Calculated properties

Task: estimate the DFT-PBE result for CaAl2ZrO6 (I-42m, no. 121).
Answer: heat of formation -3.04 eV/atom